compound & space group & theory & electronic DOS in a window of about ±0.2 eV centered on the Fermi energy [states/eV per atom] \\
\hline
Ni2Cu3 & P-3m1 & LDA & 1.210 \\